DFT results

* Ba$_{4}$OCl$_{6}$ (P6$_{3}$mc, hexagonal): r²SCAN+rVV10 elastic constant (C11) 59.8 GPa, elastic constant (C12) 31.9 GPa, elastic constant (C13) 25.4 GPa, elastic constant (C33) 40.1 GPa, elastic constant (C44) 12.9 GPa
* PtSnS (Pca2$_{1}$, orthorhombic): DFT-r2SCAN elastic constant (C44) 57.4 GPa, elastic constant (C55) 56.0 GPa, elastic constant (C66) 58.6 GPa
* Ni$_{6}$AuZn$_{2}$ (C2/m, monoclinic): DFT-r2SCAN elastic constant (C44) 97.7 GPa, elastic constant (C55) 61.1 GPa, elastic constant (C66) 97.9 GPa, elastic constant (C15) 29.9 GPa, elastic constant (C25) -4.8 GPa, elastic constant (C35) -23.5 GPa
* Bi$_{2}$NiGeO$_{6}$ (R3, rhombohedral): r²SCAN+U elastic constant (C11) 239 GPa, elastic constant (C12) 132 GPa, elastic constant (C13) 57.0 GPa, elastic constant (C33) 166 GPa, elastic constant (C44) 51.5 GPa, elastic constant (C14) 16.7 GPa
* NaHf$_{2}$VF$_{11}$ (C2/m, monoclinic): r²SCAN+U elastic constant (C11) 142 GPa, elastic constant (C12) 13.4 GPa, elastic constant (C13) 60.8 GPa, elastic constant (C22) 131 GPa, elastic constant (C23) 46.6 GPa, elastic constant (C33) 159 GPa
* C$_{22}$H$_{24}$O$_{16}$Sm$_{2}$ (P$\bar{1}$, triclinic): r²SCAN+rVV10 elastic constant (C44) 19.3 GPa, elastic constant (C55) 4.5 GPa, elastic constant (C66) 6.4 GPa, elastic constant (C14) 0.2 GPa, elastic constant (C15) -1.1 GPa, elastic constant (C16) -3.1 GPa
* scheelite-type HoCrO$_{4}$: r²SCAN+U elastic constant (C11) 274 GPa, elastic constant (C12) 144 GPa, elastic constant (C13) 106 GPa, elastic constant (C33) 234 GPa, elastic constant (C44) 63.2 GPa, elastic constant (C66) 74.6 GPa
* RbCrCl$_{3}$ (C2/c, monoclinic): r²SCAN+U+rVV10 elastic constant (C44) 2.7 GPa, elastic constant (C55) 7.1 GPa, elastic constant (C66) 11.2 GPa, elastic constant (C15) -1.3 GPa, elastic constant (C25) 1.2 GPa, elastic constant (C35) 6.9 GPa
* Sc7Au2Te2 (Imm2): DFT-r2SCAN elastic constant (C44) 38.0 GPa, elastic constant (C55) 46.2 GPa, elastic constant (C66) 58.4 GPa
* C14H20N6O8S2Zn (P-1): r²SCAN+rVV10 elastic constant (C45) 3.3 GPa, elastic constant (C46) 0.5 GPa, elastic constant (C56) -0.3 GPa
* Pr$_{3}$ReO$_{7}$ (Cmcm, orthorhombic): DFT-r2SCAN elastic constant (C44) 53.1 GPa, elastic constant (C55) 79.7 GPa, elastic constant (C66) 68.6 GPa
* Sc$_{6}$InSi$_{2}$ (Immm, orthorhombic): DFT-r2SCAN elastic constant (C11) 130 GPa, elastic constant (C12) 49.9 GPa, elastic constant (C13) 53.7 GPa, elastic constant (C22) 135 GPa, elastic constant (C23) 51.0 GPa, elastic constant (C33) 137 GPa